First-principles data

## a-InGaZnO₄ (low density, 5.53 g/cc), O atom (neighbours In at 2.03 Å (which has 6 O), In at 2.04 Å (5 O), In at 2.07 Å (5 O); 2.66 Å from the defect) at interstitial H (charge -1; as H on metal; nearest metals In at 1.8 Å, In at 2.1 Å, Zn at 2.9 Å, In at 3.4 Å and In at 3.5 Å)
DFT (r2SCAN) results
remark: not checked against measurements; a learned potential made the glass; usually not the lowest form at this charge; without the cell's charged background, about 0.2 eV higher per unit of positive charge; with the core hole its sign may differ
initial-state O 1s binding energy relative to the average for oxygen in the defect-free film: -0.83 eV
initial-state O 1s core-level binding energy shift relative to the same atom in the defect-free structure: -0.32 eV